Computed values

ScLaYAg (P4mm) by PET-OMat-S (machine-learned potential) (remark: without LO-TO splitting) -> ω_max(Γ) 154 cm^-1
Ti6Al3C2N (Cm), (010) plane strained biaxially by -1.2% by DFT (PBEsol) (remark: without LO-TO splitting) -> ω_max(Γ) 714 cm^-1
GeSi7 (R3m) by DFT (PBEsol) (remark: without LO-TO splitting) -> ω_max(Γ) 500 cm^-1
LaFe2C2 (I4/mmm), (001) plane strained biaxially by +1.5% by r2SCAN meta-GGA (remark: without LO-TO splitting) -> ω_max(Γ) 593 cm^-1
SrIn2I4 (C2/m), P = 2 GPa by DFT (PBEsol) (remark: without LO-TO splitting) -> ω_max(Γ) 143 cm^-1
AuCu2SbS4 (I-42m), +2% strain along [001], no Poisson relaxation by PET-MAD-S 1.6 (machine-learned potential) (remark: without LO-TO splitting) -> ω_max(Γ) 307 cm^-1
SnSTe (P63mc), +2% uniaxial deformation along [1-100] by r2SCAN+D3(BJ) (remark: without LO-TO splitting) -> ω_max(Γ) 285 cm^-1
AgGa2AsS2 (I-4m2), P = 1 GPa by DFT (PBEsol) (remark: without LO-TO splitting) -> ω_max(Γ) 343 cm^-1